Computed values

Compound  Space group  System  Method  Remark  Result  measured
tetragonal CdTh6Te5  No. 123  -  r2SCAN+rVV10  -  net magnetic moment μ 0.0 μB per atom  -
Be/Si (100) interface  -  -  r2SCAN with HSE06 band edges  -  n-type Schottky barrier 0.563 eV; p-type Schottky barrier 0.556 eV  Be on Si: Schottky barrier for electrons = 0.75 eV (lightly doped n-type, diode saturation current), Schottky barrier for holes = 0.56 eV (p-type)
Fm-3m LiI(100) on P-4m2 AlInAs2(001) [zincblende (100)]  -  -  r2SCAN+rVV10  -  work of separation (WoS) 0.517 J/m^2; shortest interfacial contact distance 2.75 angstrom; interface dipole -0.143 eV  -
trigonal InAlTeO6  No. 150  -  HSE  -  theoretical smallest direct gap 4.15 eV  -
Fm-3m Al(100) on Fm-3m KI(100)  -  -  r2SCAN+rVV10 with HSE06 band edges  this method failed a lab check: a barrier's change between two metals on one substrate  n-type Schottky barrier 2.45 eV; p-type Schottky barrier 2.26 eV  -
BN (0001) [P63/mmc]/SrAu2O4 (112) [I41/a] junction, fit 2  -  -  r2SCAN+rVV10  -  work of separation (WoS) 0.349 J/m^2; shortest interfacial contact distance 1.60 angstrom; interface dipole -0.218 eV  -
Fm-3m Pt(111) on Fm-3m Rb2TeCl6(111)  -  -  r2SCAN+rVV10  -  shortest interfacial contact distance 2.67 angstrom; interface dipole 1.28 eV  -
KAlF4 (102) [P4/mbm]/SnSe (100) [Pnma] junction  -  -  r2SCAN+rVV10  -  work of separation (WoS) 0.199 J/m^2; shortest interfacial contact distance 2.67 angstrom; interface dipole -0.479 eV  -
Pm-3m HoTl(100) on Cmcm ZrSi2(010)  -  -  r2SCAN+rVV10  -  work of separation (WoS) 4.52 J/m^2; shortest interfacial contact distance 2.90 angstrom; contact potential difference Φ(HoTl) − Φ(ZrSi2) -1.93 eV  -
Fm-3m Ar(100) on Fd-3m La2Hf2O7(110)  -  -  r2SCAN+rVV10 with HSE06 band edges  -  valence band offset (Ar relative to La2Hf2O7) -4.57 eV; conduction band offset (Ar relative to La2Hf2O7) -0.0582 eV  -
Na2FeAlO4  P41  -  r2SCAN+U  -  largest atomic magnetic moment 3.73 μ_B; magnetic polarization J 0.00 T; energy of the lowest non-ferromagnetic order relative to the ferromagnetic state -158 meV per magnetic atom  -
a-Al2Si2O7/4H-SiC insulator-semiconductor interface  -  -  dielectric-dependent PBE0  a learned potential made the glass  theoretical energy gap of the insulator 8.55 eV  -
cubic V4Ga2C  No. 227  -  r²SCAN  -  net magnetic moment μ 0.0 μB per atom  -
hexagonal Y3Ni2IrAl3  No. 189  (11-20) facet, treated as non-magnetic  r²SCAN  -  surface formation energy 1.5 J/m^2  -
Ca (100) [Fm-3m]/SrO (100) [Fm-3m] interface, fit 2  -  -  r2SCAN+rVV10 with HSE06 band edges  this method failed a lab check: a barrier's change between two metals on one substrate  n-type Schottky barrier 0.344 eV; p-type Schottky barrier 4.43 eV  -
beta-MoB  -  -  r²SCAN  -  volumetric mass density 8.60 g/cm3; signed distance to the hull of all other phases (positive above) 12 meV/atom; cohesive energy 6.41 eV/atom; N(EF) 0.43 per eV per atom  density = 8.5 g/cm³ (β, orthorhombic)
MgCl2 (0001) [P-3m1]/MoSe2 (0001) [P63/mmc] junction  -  -  r2SCAN+rVV10  -  work of separation (WoS) 0.210 J/m^2; shortest interfacial contact distance 3.52 angstrom; interface dipole -0.0510 eV  -
MoSi2 (101) [I4/mmm]/BPO4 (100) [I-4] interface  -  -  r2SCAN+rVV10 with HSE06 band edges  this method failed a lab check: a barrier's change between two metals on one substrate  n-type Schottky barrier 2.70 eV; p-type Schottky barrier 6.94 eV  -
Pd3B (010) [Pnma]/AlGaN2 (100) [Pmc21] [wurtzite (11-20)] junction  -  -  r2SCAN+rVV10  this method failed a lab check: work of separation  work of separation (WoS) 2.16 J/m^2  -
a-Al0.6Zr0.4O1.7/4H-SiC insulator-semiconductor interface  -  -  r2SCAN with hybrid band edges  a learned potential made the glass; this method failed a lab check: barrier for electrons  conduction band offset (CBO, barrier for electrons) 1.16 eV  -
palmierite-type Ba3Nb2O8  -  -  r²SCAN  -  modulus of rigidity 27 GPa; Young's modulus (Y) 73 GPa  -
TaNbCH  P3m1  -  r²SCAN  -  theoretical band-gap energy 0.0 eV  -
Pm-3m Ti3AlN(110) on P42/mnm SnO2(100)  -  -  r2SCAN+rVV10  this method failed a lab check: work of separation  work of separation (WoS) 4.85 J/m^2  -
InVO4 (001) [Cmcm]/Zn2V2O7 (110) [C2/m] junction  -  -  r2SCAN+rVV10  -  work of separation (WoS) 1.17 J/m^2; shortest interfacial contact distance 1.99 angstrom; interface dipole -0.897 eV  -
interface of InxGa1−xAs (x = 0.4375) with AlAs1−xSbx (x = 0.75), strained to In0.875Al0.125As (001)  -  -  HSE06+SOC  -  conduction band offset (AlAs0.25Sb0.75 relative to In0.4375Ga0.5625As) 1.10 eV; valence band offset (In0.4375Ga0.5625As relative to AlAs0.25Sb0.75) 0.0701 eV; theoretical band gap of In0.4375Ga0.5625As 0.304 eV; theoretical band gap of AlAs0.25Sb0.75 1.47 eV  -
R-3c NdAlO3(10-14) on P3221 SiO2(10-10)  -  -  r2SCAN+rVV10  -  shortest interfacial contact distance 1.59 angstrom  -
trigonal La2Y2O5(O2)  No. 164  -  HSE  -  theoretical smallest direct gap 4.88 eV; theoretical band gap with SOC 4.73 eV  -
rhombohedral NaLi2LuF6  No. 146  -  HSE  -  theoretical band-gap energy 9.2 eV  -
InGaTeO6  P321  -  G0W0@r2SCAN, before the exciton  -  theoretical G0W0 band gap without excitonic effects 4.20 eV  -
tetragonal Li2TaIr4Al  No. 123  -  GGA-PBEsol  -  modulus of rigidity 104 GPa; Young's modulus (Y) 270 GPa  -
Pt2Si (101) [I4/mmm]/ThO2 (111) [Fm-3m] junction  -  -  r2SCAN+rVV10  this method failed a lab check: work of separation  work of separation (WoS) 1.20 J/m^2  -
MgTiO3 (01-12) [R-3]/Ga2O3 (01-12) [R-3c] junction, fit 2  -  -  r2SCAN+rVV10  -  work of separation (WoS) 3.20 J/m^2; shortest interfacial contact distance 1.89 angstrom; interface dipole -0.774 eV  -